| Crystal | Symmetry | Method | Bulk modulus K [GPa] |
|---|---|---|---|
| Ti4Si3Ge | P2/m, no. 10 | DFT-PBEsol | 135 |
| Ba2CoNiGa4 | P-1, no. 2 | PET-OMat-S (machine-learned potential) | 50 |
| CsCaHCl2 | P4/mmm, no. 123 | DFT-PBEsol | 27 |
| Cd2Ge2P3As | C2 | DFT-r2SCAN | 71 |
| MgHgZn2TeSe3 | P1 | PET-MAD-S 1.6+D3(BJ) (machine-learned potential) | 52 |
| AcLaS4 | Cm, no. 8 | DFT-PBEsol | 65 |
| Mn2FePdNi2 | P4mm | DFT-PBEsol | 175 |
| Cu2AlGaSe2Te2 | C2, no. 5 | DFT-PBEsol | 64 |
| Pt4Au5 | I4/mmm, no. 139 | EAM (force field) | 151 |
| Pd2Co3NiSn8 | P1, no. 1 | DFT-PBEsol | 119 |
| CsHg2TlTeSe3 | P1, no. 1 | DFT-PBEsol | 14 |
| Fe3Ni4Ga | I4/mmm, no. 139 | SevenNet-l3i5 (machine-learned potential) | 143 |
| Cd4ZnTe5 | I-4, no. 82 | Stillinger-Weber (force field) | 45 |
| Ag3Ga2AlSe6 | I-4, no. 82 | PET-OMat-S+D3(BJ) (machine-learned potential) | 57 |
| Al3GaSbAs3 | R3m | DFT-PBEsol | 66 |
| AgCd2AlTe4 | I-42m, no. 121 | DFT-r2SCAN | 44 |
| Cu4As | I4/m | N12 | 125 |
| Cs2WOCl5 | I4mm, no. 107 | PET-MAD-S 1.6 (machine-learned potential) | 11 |
| Cd2HgSTe2 | I-4m2, no. 119 | Stillinger-Weber (force field) | 47 |
| PtPdSi | Amm2, no. 38 | PET-OMAD-S (machine-learned potential) | 210 |
| LiRhSe2 | P-3m1, no. 164 | DFT-PBEsol | 63 |
| YSc2H3I6 | Cm, no. 8 | PET-OMat-S+D3(BJ) (machine-learned potential) | 31 |
| SrCo2Ga2 | I4/mmm, no. 139 | SevenNet-0 (machine-learned potential) | 75 |
| TiTaCo2Al2Ni2 | Cm, no. 8 | MACE-MPA-0 (machine-learned potential) | 163 |